Calculated properties

Calculations on the reaction Ir(MeCp)(chd)* → Ir(cyclo[C(CH2)CHCHCHCH])(chd)* + H* on Ir(211) precovered with 7.7 NH per nm² (1.82 nm² cell, chd: 1,3-cyclohexadiene) with rev-vdW-DF2 yield a C-H distance in the transition state (breaking bond) of 1.31 Å, a magnitude of the transition state's imaginary frequency (rigid slab) of 377 cm-1, a net Bader charge on the adsorbate in the transition state of 0.07 e and a zero-point correction to the forward barrier of -0.12 eV. Calculations on the loss of one H atom from adsorbed CH$_{3}$CH(CH$_{3}$)OH to the Rh(111) surface, leaving CH$_{3}$C(CH$_{3}$)OH* and H*, at a PF$_{3}$ precoverage of 3.0 per nm² (periodic surface cell of 1.01 square nanometres) with rev-vdW-DF2 yield a C-H distance in the transition state (breaking bond) of 1.53 Å, a magnitude of the transition state's imaginary frequency (rigid slab) of 838 cm-1, a net Bader charge on the adsorbate in the transition state of 0.15 e and a zero-point correction to the forward barrier of -0.17 eV. With rev-vdW-DF2, we obtain for CH$_{3}$CH$_{2}$OH(a) → CH$_{2}$CH$_{2}$OH(a) + H(a) on the Mo(110) surface with a preadsorbed chlorine density of 8.9 atoms/nm² (periodic surface cell of 1.12 square nanometres) (remark: the layer rearranges into a higher form than its reference, and a lower one may exist) a C-H distance in the transition state (breaking bond) of 1.65 Å, a magnitude of the transition state's imaginary frequency (rigid slab) of 954 cm-1, a net Bader charge on the adsorbate in the transition state of -0.35 e and a zero-point correction to the forward barrier of -0.14 eV.